| compound | symmetry | method | result |
|---|---|---|---|
| monoclinic RbSbO2 | C2/c | r2SCAN meta-GGA | average Bader volume of Rb 26.5 Å³; average Bader volume of Sb 24.5 Å³; average Bader volume of O 16.7 Å³ |
| CaScCu2Si2 | P-3m1 | r2SCAN meta-GGA | average Bader volume of Ca 14.2 Å³; average Bader volume of Sc 10.4 Å³; average Bader volume of Cu 17.2 Å³; average Bader volume of Si 23.3 Å³ |
| triclinic Ni9O10 (nickel oxide) | P-1 | r2SCAN+U | average Bader volume of Ni 8.2 Å³; average Bader volume of O 10.5 Å³ |
| hexagonal Na3Ca3AlP4 (sodium calcium aluminum phosphide) | P6_3mc | r2SCAN meta-GGA | average Bader volume of Na 10.7 Å³; average Bader volume of Ca 14.6 Å³; average Bader volume of Al 6.0 Å³; average Bader volume of P 43.1 Å³ |